Simulation summary

At the ωB97M-V//ωB97X-D3(BJ) level, gaseous NbF5(OH2) (name: aquapentafluoroniobium) shows a Nb 4d character of the excess-electron orbital in the relaxed anion of 70 %, a F 2p character of the excess-electron orbital in the relaxed anion of 19 %, a fraction of the relaxed anion's excess-electron orbital outside the occupied free-atom shells of 10 % and a r.m.s. radius of the attached electron's orbital in the geometry-optimised anion of 1.3 Å.

At the RPBE//rev-vdW-DF2 level, SiClOH adsorbed on Ru/Si-terminated CsCl-type RuSi(110) (remark: the same calculation in rev-vdW-DF2 missed its lab check) shows a formation energy with H2O(g), SiH4(g), HCl(g) and H2(g) as reference species of -1.91 eV.

At the scalar-relativistic LDA level, the Fe–Nb pair (neutral atoms, isolated) (lowest electronic state found, head-on collision, by centre-of-mass energy) (remark: not checked against measurements) shows a distance of closest approach r0 at E = 1 eV of 1.434 Å, a distance of closest approach r0 at E = 3 eV of 1.399 Å, a distance of closest approach r0 at E = 10 eV of 1.313 Å, a distance of closest approach r0 at E = 30 eV of 1.179 Å, a distance of closest approach r0 at E = 100 eV of 0.981 Å and a distance of closest approach r0 at E = 300 eV of 0.791 Å.

At the r²SCAN+rVV10//rev-vdW-DF2 level, the reaction SiHCl* → SiCl* + H* on Si-terminated ZrSi2(021) (axes c < a < b) (remark: not checked against measurements) shows a ΔE_rxn (species adsorbed separately) of -0.66 eV.

According to HSE06 on r²SCAN+rVV10 geometries, a freestanding 3-cation-layer (100) slab cleaved from bulk C2/m β-Ga2O3 (indexed on a 12.2 × 3.0 × 5.8 Å cell, bare) (remark: not checked against measurements; the k-mesh can miss a band edge) has a higher of the two faces' vacuum levels minus the valence band edge energy of 9.07 eV, an ionization energy of the surface with the lower vacuum level of 6.87 eV, a depth of the conduction band minimum below the higher of the two surface vacuum levels of 6.10 eV, an electron affinity χ at the face with the lower vacuum level of 3.90 eV and a calculated energy gap (counting any surface states) of 2.97 eV.

At the r²SCAN level, an H atom (neighbours Zn at 1.75 Å (which has 4 O), In at 2.10 Å (4 O); nearest O at 2.29 and 2.43 Å) at interstitial H (charge 0; as H on metal; nearest metals Zn at 1.7 Å, In at 2.1 Å, In at 3.0 Å, In at 3.1 Å and In at 3.2 Å) in In-Zn-O in the amorphous phase (In:Zn at. ratio 5:1) (remark: a learned potential made the glass; the structure isn't a minimum in HSE06; this form is never the stable one in HSE06) shows a Ns↑ − Ns↓ in the atom's PAW sphere of 0.164 electrons.

According to rev-vdW-DF2//r²SCAN+rVV10, the reaction Cu* + HCl(g) + CNCH3(g) → CuCl(CNCH3)(g) + 0.5 H2(g) at the added Cu atom (originally bonded to 3 Cu) on Cu(111) surface with an adatom (1.37 nm² cell) (remark: not checked against measurements) has a net reaction energy per atom removed of -1.28 eV.

At the DLPNO-CCSD(T)/CBS//B3LYP-D4 plus ωB97M-V/SMD solvation level, the aqueous hydrolysis of the silicon model compound SiH2(OH)-SiF3 at the Si-Si bond (3 further explicit waters, in pure water, associative path) (remark: this method missed its lab check; in ωB97M-V/SMD it lies below a neighboring minimum, so is no barrier from that side; the vibrations don't confirm a saddle) shows a relative Gibbs energy of TS1 (Si-O formation, 25 °C, separated reactants taken as zero) of 24.5 kJ mol⁻¹.

At the PBE0-D3(BJ)//ωB97X-D3(BJ) level, the dissociative (e,2e) ionization of gas-phase La(NH2) to NH2⁺ and neutral La (remark: not checked against measurements; an atom's spin-orbit lowering may be too small) shows a thermochemical onset at 0 K of 15.03 eV.

According to r²SCAN, W migration by the vacancy mechanism in VN (P-6m2) (on V's site, paired with a vacancy of V) (remark: not checked against measurements; activation energies built on it missed their lab check) has a migration energy along [001] of 3.82 eV, an upper-bound activation energy for migration in three dimensions of 4.06 eV and a peak energy of the highest impurity–vacancy exchange step, measured from the most strongly bound impurity–vacancy pair of 3.82 eV.

At the rev-vdW-DF2 level, an ordered monolayer of the alkyne C14H26 (R-C≡CH → RCC* + ½ H2, R = dodecyl) on clean Mo(110) (4.77 molecules per nm², 1 per cell) (remark: not checked against measurements) shows an average reaction energy per adsorbate (uncoated surface and gas as reference, negative = favourable) of -4.30 eV, an energy change per unit area on reaction of the gas with the uncoated surface (negative if energy is released) of -20.5 eV/nm² and a surface work function prior to functionalisation of 4.83 eV.

At the ωB97M-V//ωB97X-D3(BJ) level, the gas-phase dissociative electron attachment e⁻ + SeH(tBu) → Se(tBu) + H⁻ (remark: not checked against measurements) shows a thermochemical onset at 0 K of 2.43 eV.

At the HSE06-D3(BJ)//r²SCAN+rVV10 level, the reaction Hf(PMe3)2* + 4 F* → HfF4(PMe3)2(g) at the added Hf atom (originally bonded to 6 F) on HfF4(100) with an extra HfF4 formula unit (1.52 nm² cell) (remark: not checked against measurements; a state may be metastable) shows a desorption energy of the etching product of 2.84 eV.

According to rev-vdW-DF2, Ti(CH3CH(CH2)CH3)I3(ad) → TiI3(ad) + CH3CH(CH2)CH3(ad) on Al3Ti(110) (Al-terminated) (remark: this method missed its lab check; the program warned about an electronic state) has a reaction barrier measured from the adsorbed reactant of 0.40 eV.

At the transition-state theory on r²SCAN+rVV10 (no better than guessing on published processes) level, the initial uptake of tricarbonyl(trimethylenemethane)ruthenium after the inhibitor aniline (100 Pa; a layer with a one-molecule gap in each cell wherever it stays) on model native CuO_x surface (Cu2O(100), 5.6 bridge-bonded OH per nm²) relative to an amorphous SiO2 surface (4.1 OH per nm²) (precursor at 10 Pa) (remark: this method missed its lab check on sticking probabilities; first steps on ideal surfaces, not a film's selectivity; one patch of a glass that a learned potential made; the limits are for a further step that takes 1 s or no time; the reference surface relaxed to a lower form; the slab has a lower form; this approach missed its lab check on selectivity; uptake on oxidised Cu is rough) shows a lower-bound log₁₀ uptake-rate ratio, oxidised Cu/SiO2, at 250 °C of -8.9, a lower-bound log₁₀ uptake-rate ratio, oxidised Cu/SiO2, at 350 °C of -7.3, a log10 of the oxidized-Cu/SiO2 uptake rate ratio, upper limit, at 250 °C of -7.4 and a log10 of the oxidized-Cu/SiO2 uptake rate ratio, upper limit, at 350 °C of -4.0.

According to harmonic transition-state theory on optB88-vdW//rev-vdW-DF2, the reaction SiFI(a) → SiF(a) + I(a) on δ-Ni2Si(100), Ni termination, b < a < c axis convention (remark: the same calculation in rev-vdW-DF2 missed its lab check on barriers; an adsorbate has partly split; the saddle is mainly another motion than the bond's breaking) has a 200 °C forward rate constant, log10(k/s⁻¹) of 9.5, a 300 °C forward rate constant, log10(k/s⁻¹) of 10.0 and a 400 °C forward rate constant, log10(k/s⁻¹) of 10.3.